First-principles data

According to WC, Ca$_2$MgS$_3$ in Immm, no. 71 has a lowest optical phonon frequency at Γ (imaginary shown as negative) of 142.5 cm-1.
According to PET-OMAD-S (machine-learned potential), TiNb$_7$ in I4/mmm, no. 139 has a lowest optical phonon frequency at Γ (imaginary shown as negative) of 102.3 cm-1.